First-principles data

When RbLi2InBrCl5 (P1, #1) is calculated with DFT-LDA (remark: doubtful: it includes the strain energy of another functional's geometry), the energy of formation is -1.74 eV per atom.
We ran r2SCAN meta-GGA on Cd5MgSTe5 (P3m1, #156) (remark: without LO-TO splitting) and found that its top optical phonon is 280 cm⁻¹.
We ran PBEsol+SOC on Ce2FeCo3P4 (C222, #21) and found that its net moment is 0.19 μB per atom.
When Ga2Al4P3As3 (Pmm2, #25) is calculated with HSE06 hybrid DFT, the calculated smallest direct gap is 2.092 eV.
When Ba2GeSe4 (Ama2, #40) (ε_biax = -2.4% in the (001) plane) is calculated with BLYP, the calculated smallest direct gap is 2.084 eV.
When InGa2AlO6 (R-3) is calculated with r2SCAN meta-GGA, the lowest optical phonon at the zone centre (negative if imaginary) is 116.1 cm⁻¹, the mean electronic relative permittivity is 3.724, the long-wavelength refractive index (mean over directions) is 1.930 and the birefringence (extraordinary less ordinary index) is -0.155.
When RhNiCu2 (Fm-3m) is calculated with PBEsol+DMFT, the calculated band gap is 0.00 eV.
When Sr2PtAl (R3m) (-2% uniaxial strain along [11-20]) is calculated with r2SCAN meta-GGA, the volume is 34.0 Å³ per atom.
When Ti3S3Se2Te (R3, #146) (uniaxial [0001] strain of +3.6%) is calculated with MN15-L, the density of states within about 0.2 eV of the Fermi level is 0.229 states/eV per atom.
When Ta2Ti2CN3 (P3m1, #156) is calculated with MACE-MPA-0 (machine-learned potential), the lowest optical phonon at the zone centre (negative if imaginary) is 76.80 cm⁻¹.
We ran SOGGA on TaNb2Au6Al3 (Cmmm) and found that its density of states within about 0.4 eV of the Fermi level is 0.481 states/eV per atom.
When HgRhNiIn (F-43m) is calculated with DFT (PBEsol), the volume is 15.7 Å³ per atom.